Simulation summary

We ran DFT-PBE on Ru4SiPd (P-6m2) and found that its cell length a is 4.300 angstrom, its unit-cell parameter c is 5.281 angstrom, its theoretical density is 10.58 g/cm³ and its mean nearest-neighbour (NN) spacing is 2.527 angstrom. When TiTaAlC (P-6m2) (under 8 GPa pressure) is calculated with DFT-PBEsol, the cell length a is 3.005 angstrom, the unit-cell parameter c is 13.54 angstrom, the theoretical density is 8.400 g/cm³, the mean nearest-neighbour (NN) spacing is 2.270 angstrom and the average distance from the Ta site to its 3 nearest neighbors is 2.152 angstrom.